Computed values

With optB88-vdW on rev-vdW-DF2 geometries, we obtain for an ordered monolayer of the thiol C4H10S (R-SH → RS* + ½ H2, R = butyl) on pristine Cu(110) (4.46 molecules per square nanometre, with 2 in the computational cell) (remark: this kind of calculation missed its lab check; without the metal adatoms that real thiolates bind; such changes were mostly too negative; noisy by about 0.05 eV; a thicker slab binds a little more weakly) a work function shift ΔΦ on coating of -0.42 eV.
With BEEF-vdW on rev-vdW-DF2 geometries, we obtain for an ordered monolayer of the alkyne C20H38 (R-C≡CH → RCC* + ½ H2, R = octadecyl) on bare NiAl(110) surface (4.33 molecules per square nanometre, with 1 in the computational cell) (remark: this kind of calculation missed its lab check; such changes were mostly too negative) a work function shift ΔΦ on coating of -1.31 eV.
With r²SCAN+rVV10 on rev-vdW-DF2 geometries, we obtain for an ordered monolayer of the thiol C6HF5S (R-SH → RS* + ½ H2, R = pentafluorophenyl) on pristine W(110) (4.04 molecules per square nanometre, with 2 in the computational cell) (remark: this kind of calculation missed its lab check; such changes were mostly too negative) a work function shift ΔΦ on coating of -0.21 eV.
With optB88-vdW on rev-vdW-DF2 geometries, we obtain for an ordered monolayer of the thiol C10H5F17S (R-SH → RS* + ½ H2, R = 1H,1H,2H,2H-perfluorodecyl) on bare WC(0001), ending in W (2.28 molecules per nm², 1 per cell) (remark: this kind of calculation missed its lab check; such changes were mostly too negative; noisy by about 0.05 eV) a work function shift ΔΦ on coating of -0.83 eV.
With r²SCAN+rVV10 on rev-vdW-DF2 geometries, we obtain for an ordered monolayer of the carboxylic acid C11H5F17O2 (R-COOH → RCOO* + H*, R = 1H,1H,2H,2H-perfluorodecyl, H* on a surface anion) on bare hexagonal La2O3(0001) (2.49 molecules per nm², 1 per cell) (remark: this kind of calculation missed its lab check; such changes were mostly too negative; includes a rearrangement of the surface) a work function shift relative to the uncoated surface, from the vacuum potential step in the absence of band bending of 0.49 eV.
With optB88-vdW on rev-vdW-DF2 geometries, we obtain for an ordered monolayer of the phosphonic acid C2H7O3P (R-PO(OH)2 → RPO3H* + ½ H2, R = ethyl) on bare Ag(111) (3.47 molecules per nm², 1 per cell) (remark: this kind of calculation missed its lab check; such changes were mostly too negative; noisy by about 0.05 eV) a work function shift ΔΦ on coating of -0.47 eV.
With r²SCAN+rVV10 on rev-vdW-DF2 geometries, we obtain for an ordered monolayer of the phosphonic acid C4H11O3P (R-PO(OH)2 → RPO3H* + ½ H2, R = butyl) on pristine Pd(111) (4.36 molecules per square nanometre, with 2 in the computational cell) (remark: this kind of calculation missed its lab check; r2SCAN+rVV10's magnetism here may be an artefact; such changes were mostly too negative) a work function shift ΔΦ on coating of -1.10 eV.
Calculations on an ordered monolayer of the thiol C6H6S (R-SH → RS* + H*, R = phenyl, H* on a surface anion) on bare tetragonal SrTiO3(001), TiO2-ended (3.3 molecules per nm², 1 per cell) with optB88-vdW on rev-vdW-DF2 geometries (remark: this kind of calculation missed its lab check; such changes were mostly too negative) yield a work function shift relative to the uncoated surface, from the vacuum potential step in the absence of band bending of -0.01 eV.
Calculations on an ordered monolayer of the thiol C12H23F3S (R-SH → RS* + ½ H2, R = 12,12,12-trifluorododecyl) on bare Pt(111) (5 molecules per nm², 1 per cell) with BEEF-vdW on rev-vdW-DF2 geometries (remark: this kind of calculation missed its lab check; such changes were mostly too negative) yield a work function shift ΔΦ on coating of -0.39 eV.
With r²SCAN+rVV10 on rev-vdW-DF2 geometries, we obtain for an ordered monolayer of the alcohol C18H38O (R-OH → RO* + ½ H2, R = octadecyl) on bare TiN(100) surface (4.48 molecules per square nanometre, with 2 in the computational cell) (remark: this kind of calculation missed its lab check; such changes were mostly too negative) a work function shift ΔΦ on coating of 0.28 eV.
With BEEF-vdW on rev-vdW-DF2 geometries, we obtain for an ordered monolayer of the amine C6H7N (R-NH2 → RNH2*, R = phenyl) on pristine Rh(111) (4.02 molecules per square nanometre, with 2 in the computational cell) (remark: this kind of calculation missed its lab check; such changes were mostly too negative) a work function shift ΔΦ on coating of -2.35 eV.
With optB88-vdW on rev-vdW-DF2 geometries, we obtain for an ordered monolayer of the aminosilane C16H37NSi (O-H* + R-SiMe2(NMe2) → O-SiMe2R* + HNMe2, R = dodecyl) on hydroxylated rutile SnO2(110), with 4.7 terminal OH and 4.7 bridging OH per nm² (2.33 molecules per square nanometre, with 1 in the computational cell) (remark: this kind of calculation missed its lab check; sensitive to the slab's thickness; such changes were mostly too negative) a work function shift relative to the uncoated surface, from the vacuum potential step in the absence of band bending of -0.16 eV.